Formula	Space group	Functional	Result
Na2PTe3	C2/m	r²SCAN+rVV10	Bader partial charge averaged over Na sites 0.84 e; Bader partial charge averaged over P sites -0.13 e; Bader partial charge averaged over Te sites -0.52 e
tetragonal Zr2ZnGa	P4/mmm	r2SCAN	Bader partial charge averaged over Zr sites 1.02 e; Bader partial charge averaged over Zn sites -0.87 e; Bader partial charge averaged over Ga sites -1.17 e
monoclinic Ag3SnP7	P21/m	r2SCAN	Bader partial charge averaged over Ag sites 0.13 e; Bader partial charge averaged over Sn sites 0.79 e; Bader partial charge averaged over P sites -0.17 e
rhombohedral Tl2AgAl3F12	R-3m	r2SCAN	Bader partial charge averaged over Tl sites 0.91 e; Bader partial charge averaged over Ag sites 0.81 e; Bader partial charge averaged over Al sites 2.64 e; Bader partial charge averaged over F sites -0.88 e